GGA-PBEsol run on Ag4La3SbO4S4 [I4mm] finished: electron band mass = 0.67 m_0